| Crystal | Space group | Case | Theory | Remark | Result |
|---|---|---|---|---|---|
| ZrC | Fm-3m | Mg impurity, element-rich limits at μ_i = μ_i(pure element) or where a vacancy formation energy reaches zero, other compounds neglected | PBEsol on r2SCAN geometries | not checked against measurements | equilibrium activation energy of diffusion as an interstitial, from its most stable site (Zr-rich) 4.69 eV; equilibrium activation energy of diffusion as an interstitial, from its most stable site (C-rich) 5.66 eV |
| Ni2Si | Pnma | Zn impurity, element-rich limits at μ_i = μ_i(pure element) or where a vacancy formation energy reaches zero, other compounds neglected | RPBE on r2SCAN geometries | not checked against measurements | equilibrium activation energy of diffusion as an interstitial, from its most stable site (Ni-rich) 5.00 eV; equilibrium activation energy of diffusion as an interstitial, from its most stable site (Si-rich) 3.75 eV |